Computed values

formula; system; functional; remark; result
interstitial hydrogen in low-density amorphous InGaZnO4 (4.75 g/cm³); mean of O bonded to 1 In and 3 Zn; r²SCAN; "a learned potential made the glass; not checked against measurements"; ΔE_site relative to the average oxygen site (charge +1) -0.14 eV
oxygen vacancy (V_O) in amorphous indium gallium zinc oxide with In:Ga:Zn = 1:1:4; mean of O bonded to 1 In and 2 Zn; r²SCAN; "a learned potential made the glass; not checked against measurements"; ΔE_site relative to the average oxygen site (charge +2) -0.13 eV
oxygen vacancy (V_O) in amorphous indium gallium zinc oxide with In:Ga:Zn = 2:1:3; mean of O bonded to 1 Ga and 3 Zn; r²SCAN; "a learned potential made the glass; not checked against measurements"; ΔE_site relative to the average oxygen site (charge +2) 0.13 eV
V_O in a-In-Zn-O (In:Zn = 1:5); mean of O bonded to 3 In and 1 Zn; r²SCAN; "a learned potential made the glass; not checked against measurements"; ΔE_site relative to the average oxygen site (charge +2) 0.04 eV
an O vacancy in amorphous In-Zn oxide (In:Zn = 5:1); mean over O sites bonded to 3 In; r²SCAN; "a learned potential made the glass; not checked against measurements"; ΔE_site relative to the average oxygen site (charge +2) -0.05 eV
V_O in a-In-Zn-O (In:Zn = 2:1); average over O sites having 4 In–O bonds; r²SCAN; "a learned potential made the glass; not checked against measurements"; ΔE_site relative to the average oxygen site (charge +2) 0.07 eV
H_i defect in amorphous In-Ga-Zn oxide, cation ratio In:Ga:Zn = 1:2:1; mean of O bonded to 3 In and 1 Zn; r²SCAN; "a learned potential made the glass; not checked against measurements"; ΔE_site relative to the average oxygen site (charge +1) -0.06 eV
H_i defect in amorphous In-Ga-Zn oxide, cation ratio In:Ga:Zn = 2:1:2; average for O sites with 1 In, 1 Ga and 2 Zn nearest neighbors; r²SCAN; "a learned potential made the glass; not checked against measurements"; ΔE_site relative to the average oxygen site (charge +1) 0.09 eV
H_i defect in amorphous In-Ga-Zn oxide, cation ratio In:Ga:Zn = 1:1:2; mean of O bonded to 2 Ga and 1 Zn; r²SCAN; "a learned potential made the glass; not checked against measurements"; ΔE_site relative to the average oxygen site (charge +1) 0.13 eV
an O vacancy in amorphous In-Ga-Zn oxide (In:Ga:Zn = 3:1:1); mean over O sites bonded to 4 In; r²SCAN; "a learned potential made the glass; not checked against measurements"; ΔE_site relative to the average oxygen site (charge +2) 0.07 eV
an O vacancy in amorphous In-Ga-Zn oxide (In:Ga:Zn = 2:3:1); mean over O sites bonded to 3 Ga; r²SCAN; "a learned potential made the glass; not checked against measurements"; ΔE_site relative to the average oxygen site (charge +2) 0.05 eV
oxygen vacancy (V_O) in amorphous indium gallium zinc oxide with In:Ga:Zn = 3:2:1; average over O sites having 4 In–O bonds; r²SCAN; "a learned potential made the glass; not checked against measurements"; ΔE_site relative to the average oxygen site (charge +2) 0.01 eV
V_O in a-In-Zn-O (In:Zn = 1:2); mean of O bonded to 2 In and 1 Zn; r²SCAN; "a learned potential made the glass; not checked against measurements"; ΔE_site relative to the average oxygen site (charge +2) -0.04 eV
an O vacancy in amorphous In-Ga-Zn oxide (In:Ga:Zn = 5:1:3); mean over O sites bonded to 1 In + 3 Zn; r²SCAN; "a learned potential made the glass; not checked against measurements"; ΔE_site relative to the average oxygen site (charge +2) -0.07 eV
H_i defect in amorphous In-Ga-Zn oxide, cation ratio In:Ga:Zn = 1:3:6; average over O sites having 3 Ga–O bonds; r²SCAN; "a learned potential made the glass; not checked against measurements"; ΔE_site relative to the average oxygen site (charge +1) 0.38 eV
V_O in a-Ga-Zn-O (Ga:Zn = 1:1); mean of O bonded to 2 Ga and 1 Zn; r²SCAN; "a learned potential made the glass; not checked against measurements"; ΔE_site relative to the average oxygen site (charge +2) 0.12 eV